## Mg2Cd3Zn3O8 in P3m1, -1.2% biaxial strain in the (11-20) plane
SevenNet-0 (machine-learned potential) results
strain energy: 1.747 meV atom⁻¹
average of the two in-plane principal stresses (tension taken as positive): -1.629 GPa

## ordered Mg0.5Cd0.5S0.5Se0.5 in P3m1, +2.4% biaxial strain in the (10-10) plane, other dimensions held
PET-OMAD-S (machine-learned potential) results
strain energy: 10.06 meV atom⁻¹
average of the two in-plane principal stresses (tension taken as positive): 2.533 GPa

## HgZnTe2 in P-4m2, -1.5% uniaxial strain along [001]
PET-OMat-S (machine-learned potential) results
strain energy: 0.585 meV atom⁻¹
applied uniaxial stress (σ > 0 for tension): -0.384 GPa

## ordered In0.5GaAl0.5O3 in R3, +0.75% biaxial strain in the (0001) plane
MACE-MPA-0 (machine-learned potential) results
strain energy: 1.513 meV atom⁻¹
average of the two in-plane principal stresses (tension taken as positive): 3.039 GPa

## BSb, sheet, +1% biaxial strain in its plane
PBE results
strain energy: 4.526 meV atom⁻¹
average in-plane stress (tensile positive): 1.167 N/m

## GeBiSbTe4, sheet, +2.4% biaxial strain in its plane
SevenNet-l3i5 (machine-learned potential) results
strain energy: 6.283 meV atom⁻¹
average in-plane stress (tensile positive): 1.741 N/m

## CuSbPCl in P3m1, -2.25% biaxial strain in the (0001) plane, other dimensions held
PBE+D3(BJ) results
strain energy: 10.47 meV atom⁻¹

## Nb2TiCN2 in P3m1, +2.4% uniaxial strain along [11-20], other dimensions held
SevenNet-l3i5 (machine-learned potential) results
strain energy: 7.353 meV atom⁻¹
applied uniaxial stress (σ > 0 for tension): 8.877 GPa

## RuRe in P3m1, +3% biaxial strain in the (0001) plane
PET-OMat-S (machine-learned potential) results
strain energy: 46.60 meV atom⁻¹
average of the two in-plane principal stresses (tension taken as positive): 16.19 GPa

## 15R-SiC in R3m, +0.5% biaxial strain in the (0001) plane
PET-OMat-S (machine-learned potential) results
strain energy: 0.932 meV atom⁻¹
average of the two in-plane principal stresses (tension taken as positive): 2.817 GPa

## trigonal Te in P3221, -2.25% biaxial strain in the (0001) plane
rVV10 results
strain energy: 4.278 meV atom⁻¹
average of the two in-plane principal stresses (tension taken as positive): -0.913 GPa

## ordered In0.5Ga0.5Se0.5Te0.5 in Ima2, -1.2% biaxial strain in the (001) plane
r²SCAN results
strain energy: 1.491 meV atom⁻¹
average of the two in-plane principal stresses (tension taken as positive): -0.643 GPa